Simulation summary

| Crystal | System | Theory | Remark | Result |
|---|---|---|---|---|
| amorphous InGaZnO4 with a low mass density of 5.53 g cm⁻³ | O atom (neighbours Ga at 1.85 Å (which has 4 O), Zn at 1.94 Å (5 O), In at 2.13 Å (6 O)), melt-quench model no. 1, without defects, 1 eV smearing, energy calibration from the experimental ZnO peak position | LAK with a full core hole on r2SCAN geometries | not checked against measurements; a learned potential made the glass | O K-edge σ_abs at peak 1 of 2 0.94 Mb; oxygen K-edge photoabsorption cross section at peak 2 of 2 0.82 Mb |
| amorphous SiO2 with 4.1 OH per nm² | MoO2Cl2 adsorbed on a full inhibitor layer of HCOOH (bound by HCOOH + OH* → CHO2* + H2O; 4.1 per nm²), 1.45 nm² cell | rev-vdW-DF2//r2SCAN+rVV10 | not checked against measurements; one patch of a glass that a learned potential made; the slab has a lower form | non-dissociative adsorption energy (negative if bound) -0.74 eV |